DFT results

DFT-r2SCAN gives triclinic SnPbAuBr7 (P1, No. 1) an energy of formation of -0.80 eV/atom.